Within CCSD(T)//ωB97X-D3(BJ), the gas-phase dissociative ionization e⁻ + ZnEt(NHMe) → ZnEt⁺ + NHMe + 2 e⁻ (remark: not checked against measurements) is found to have a thermodynamic threshold energy at 0 K of 10.32 eV.

Within HSE06 hybrid DFT, monoclinic (P21/c) HfO2 with Gd on 3.12% of the cation sites and Ta on 3.12% of the cation sites (stress-free, one quasi-random Hf30GdTaO64 cell) (remark: not checked against measurements; 4f levels left out) is found to have a calculated band-gap energy (counting any defect levels) of 5.2 eV.

Within ωB97M-V//ωB97X-D3(BJ), the W(CO)4⁻ + CO⁺ ion-pair channel of gas-phase W(CO)5 under electron impact (remark: not checked against measurements) is found to have a thermodynamic threshold energy at 0 K of 14.19 eV.

Within ωB97M-V//ωB97X-D3(BJ), SiCl2(NH2) → SiCl2 + NH2 (gas phase) (remark: not checked against measurements) is found to have a D_0 of 2.61 eV.

An O atom (neighbours Ga at 1.84 Å (which has 4 O), Ga at 1.92 Å (6 O), In at 2.14 Å (6 O); 2.31 Å from the defect) at interstitial H (charge 0; as H on metal; nearest metals Ga at 2.2 Å, In at 2.8 Å, Ga at 2.8 Å, Ga at 3.0 Å and Ga at 3.1 Å) in amorphous oxide of In and Ga in the atomic ratio 1:5 was studied in r2SCAN meta-GGA (remark: a learned potential made the glass; the structure isn't a minimum in HSE06; this form is never the stable one in HSE06), where its s contribution to the local spin moment in the PAW sphere equals 0.004 electrons and its on-site p spin magnetisation within the PAW radius equals 0.049 electrons.

The etch step (*O)SiF3 + HF(g) → *OH + SiF4(g) (HF breaking the last Si-O back bond; once the site has reacted with 1 HF) on silanol-terminated alpha-quartz SiO2 (0001) surface, 9.7 OH nm⁻², all geminal (surface unit cell of 1.44 nm²) was studied in r2SCAN+rVV10 (remark: not checked against measurements), where its E_ads before reaction (negative = bound) equals -0.56 eV, its energy change of reaction, separated reactants to products after desorption equals -0.22 eV, its reaction energy before product desorption, relative to the separated reactants equals -0.59 eV and its desorption energy (E_des) of the gas-phase product equals 0.37 eV.

Within PBE0-D3(BJ)/SMD//B3LYP-D4, Ge–Si scission by HF2⁻(aq) in SiGe underneath its native oxide (cluster model: Ge(OSiH3)2(SiH3)-SiH3) (associative attack at 1 molar etchant, with 3 more water molecules included explicitly) (remark: this method missed its lab check; rough, as its top isn't a saddle; ωB97M-V's barriers for Ge and SiGe are far above those from measured etch rates) is found to have a Gibbs free energy barrier at 25 °C (largest rise from the reactants or any preceding minimum) of 148.0 kJ/mol and a log10 of the reaction rate per bond in 1/s from the Eyring equation at 25 °C with 1 M etchant of -13.1.

tetragonal (P42/nmc) Hf0.5Zr0.5O2:Eu with Eu at a cation-site fraction of 18.8% and compensating V_O at an O-site fraction of 4.69% (zero stress, one Hf13Zr13Eu6O61 special quasirandom structure (SQS)) was studied in r2SCAN+rVV10 (remark: not checked against measurements; the tetragonal cell is distorted, and is tetragonal only on average; nearer to cubic than to tetragonal), where its smallest of the three pseudocubic lattice parameters equals 5.148 Å, its intermediate axis length of the pseudocubic unit cell equals 5.157 Å and its largest of the three pseudocubic cell lengths equals 5.159 Å.

NbTe4 (niobium tetratelluride) (space group P4/mcc, No. 124) (r2SCAN-relaxed structure) was studied in PBEsol + Boltzmann transport with a constant mean free path (remark: not checked against measurements; without dispersion, so weakly bound layers or chains may lie too far apart), where its relative resistivity change in a transverse magnetic field (orbital effect, averaged over three axes, B times mean free path of 100 T nm) equals 1.7 %, its relative resistivity change in a transverse magnetic field (orbital effect, averaged over three axes, B times mean free path of 1000 T nm) equals 43 %, its orbital LMR at B × MFP = 100 T nm (mean of three axes) equals 0.89 % and its orbital LMR at B × MFP = 1000 T nm (mean of three axes) equals 27 %.

Within r2SCAN+rVV10, wurtzite AlN with Ti on 8.33% of the cation sites and C on 8.33% of the anion sites (stress-free, one quasi-random Al44Ti4C4N44 cell, single domain) is found to have a clamped-ion piezoelectric constant e33 of -0.52 C/m², an ion-relaxation contribution to e33 of 2.29 C/m² and a clamped-ion elastic stiffness constant c33 of 443 GPa.

Within HSE06 on r2SCAN geometries, a Ga atom (neighbours O at 1.80, 1.82, 1.85 and 2.01 Å; nearest metal Zn at 2.87 Å; 2.4 Å from the defect) at interstitial H (charge +1; as a hydroxyl; nearest metals Ga at 2.4 Å, In at 2.6 Å, In at 2.6 Å, Zn at 2.7 Å and Zn at 2.9 Å) in amorphous In-Ga-Zn-O (In:Ga:Zn = 1:3:6) (remark: such values missed their lab check; a learned potential made the glass) is found to have a C_Q (e²qQ/h) of ⁷¹Ga of 30.8 MHz and a ηQ of 0.27.

C in-diffusion at θ-CuAl2(001) (Al termination) (carbon coverage 1.4 nm⁻², from the most favorable site on the surface to the most favorable one at most 2.15 Å beneath it) was studied in r2SCAN+rVV10 on rescaled rev-vdW-DF2 geometries (remark: not checked against measurements), where its Ea (overall, without ZPE) equals 1.38 eV.

Within optB88-vdW//rev-vdW-DF2, the overall reaction WCl5(g) + (9/2) SiH3CH3(g) = WSi2(s) + (5/2) SiCl2(g) + (27/4) H2(g) + (9/2) CH3(g) (remark: this method missed its lab check, putting depositions too far uphill) is found to have a reaction energy (electronic) of 9.28 eV, a free energy of reaction, ΔGr, at 200 °C and a partial pressure of 1 bar for each gas of 3.41 eV, a free energy of reaction, ΔGr, at 300 °C and a partial pressure of 1 bar for each gas of 2.36 eV and a free energy of reaction, ΔGr, at 400 °C and a partial pressure of 1 bar for each gas of 1.30 eV.

Within GGA-PBEsol, the open step along [11-2] on the (111) surface of Ir (space group Fm-3m) (unreconstructed, one layer high, from the vicinal (132) surface with terraces 5.4 Å wide, for the Ir atom with 6 neighbours within 3.25 Å) is found to have an outward displacement from the bulk position normal to the vicinal surface of -0.19 Å, a mean bond strain with respect to the bulk crystal of -3.4 % and a mean energy of the filled d states (EF set to zero) of -2.78 eV.

Within rev-vdW-DF2//r2SCAN+rVV10, SiMe3(OH) adsorbed on β-Si3N4(0001) with 6.0 NH2 and 6.0 NH per nm² (molecular adsorption, coverage 0.67 nm⁻²) (remark: not checked against measurements) is found to have an E_ads (negative for stable adsorption) of -0.57 eV.

Within transition-state theory on optB88-vdW//r2SCAN+rVV10, the reaction MoCl5 → MoCl4* + Cl* at a full inhibitor layer of (dimethylamino)trimethylsilane (bound by SiMe3(NMe2) → SiC5H14N* + ½ H2; 1.9 per nm²) on bare (0001) face of ruthenium (1.57 nm² supercell, gas pressure 10 Pa) (remark: not checked against measurements; the inhibitors move aside, over an unknown barrier; with estimated vibrations) is found to have an Arrhenius activation energy of the reaction from the adsorbed state at 400 °C of 0.17 eV, a log k (base 10, k in s⁻¹) for the surface reaction from the adsorbed state at 400 °C of 12.0, a log10(k_rev/s⁻¹) at 400 °C of 10.1 and a base-10 logarithm of the per-site forward rate in s⁻¹ at 400 °C, assuming no reverse reaction of 4.1.

Within r2SCAN+rVV10, HfCl4 adsorbed on a full inhibitor layer of (dimethylamino)trimethylsilane (bound by SiMe3(NMe2) + H* → SiC3H9* + C2H7N; 2.7 per nm²), less one molecule per cell, on OH-terminated a-WO3 (4.1 OH/nm²) as a model for tungsten native oxide (1.46 nm² surface unit cell) (remark: not checked against measurements; one patch of a glass that a learned potential made) is found to have an adsorption energy for molecular (undissociated) adsorption, negative if favorable of -1.15 eV.

A Ga atom (neighbours O at 1.79, 1.83 and 1.88 Å; nearest metal Zn at 2.91 Å; 1.81 Å from the defect) at an O vacancy (charge +1; the missing O was bonded to 1 In, 1 Ga and 1 Zn; nearest metals Ga at 1.8 Å, In at 2.1 Å, Zn at 2.7 Å, Zn at 3.0 Å and Ga at 3.4 Å) in amorphous form of InGaZnO4 was studied in HSE06 on r2SCAN geometries (remark: not checked against measurements; a learned potential made the glass; this method's Ga and In couplings were 30 to 70% too small in two measured radicals; the isotropic part lacks core polarization; this form is never the stable one in HSE06), where its ⁶⁹Ga isotropic hyperfine coupling constant equals 791 MHz, its gallium-69 principal hyperfine value of least magnitude equals 745 MHz, its ⁶⁹Ga hyperfine principal value (intermediate in magnitude) equals 750 MHz and its ⁶⁹Ga hyperfine tensor eigenvalue of greatest magnitude equals 877 MHz.

Within r2SCAN+rVV10, a short-circuited Mo(110)/Hf0.5Zr0.5O2(001)/Mo(110) capacitor with a monoclinic (P21/c) film (8 cation planes thick, ordered alloy, clamped to the polar phase's lattice, twofold axis a along the polar phase's long axis, bcc Mo strained to fit the film, abrupt single-domain model, at the wider of its two interfaces) (remark: not checked against measurements) is found to have a number of contacts from film Zr to electrode Mo, normalized by interface area of 13.9 per nm², a minimum distance between Zr in the film and Mo in the electrode of 3.01 Å and a mean contact distance d(Zr_film–Mo_electrode) of 3.47 Å.

bond cleavage in isolated AsH(CF3)⁻ giving AsH + CF3⁻ was studied in ωB97M-V//ωB97X-D3(BJ) (remark: not checked against measurements), where its ΔE_diss(0 K) equals 2.67 eV.

An O atom (bonded to 2 Ga and 1 Zn; 2.45 Å from the defect) at an O vacancy holding one H (charge -1; as H on metal; the missing O was bonded to 2 Ga and 2 Zn; nearest metals Ga at 1.1 Å, Ga at 1.7 Å, Zn at 2.5 Å, Ga at 3.2 Å and Zn at 3.4 Å) in amorphous oxide of Ga and Zn in the atomic ratio 2:1 was studied in HSE06 on r2SCAN geometries (remark: such values missed their lab check; a learned potential made the glass; metals trap two of the electrons, and in HSE06 such forms are almost never as stable as charge +1; includes a lasting rearrangement of the glass), where its ¹⁷O NMR quadrupolar coupling parameter C_Q equals 5.12 MHz.

the Ta(SiH3)F3⁺ + F + 2e⁻ channel in electron ionization of gaseous Ta(SiH3)F4 was studied in B2GP-PLYP-D3(BJ)//ωB97X-D3(BJ) (remark: not checked against measurements), where its thermodynamic threshold energy at 0 K equals 13.20 eV.

Within RPBE//r2SCAN+rVV10, the removal of one surface atom as GaCl3(g) on previously adsorbate-free (10-10) face of GaN loaded with 4.1 HCl per square nanometer (surface unit cell of 0.99 nm²) (remark: not checked against measurements; an upper bound) is found to have an energy cost of removal at the easiest site found, with any ligands abstracted from the surface of 4.64 eV.

N on the Al site in AlN (aluminium nitride) (total spin moment of 1 μB in the -1 charge state and 2 μB in the -2 charge state) was studied in DD-r2SCAN (remark: such values missed their lab check), where its lattice relaxation energy in charge state -1, starting from the relaxed structure of charge state -2 equals 1.30 eV.